DFT results

Compound, Symmetry, System, Method, Remark, Result
Sr2Cu3Al6 (10-10) surface, #189, t_film = 20.1 Å, rev-vdW-DF2, doubtful: it includes the strain energy of another functional's geometry, specific surface energy 1.00 J/m2
ZrVSe4, P21, "(001) surface, 13.1 Å film", HSEsol, -, net spin moment 0.17 μB/atom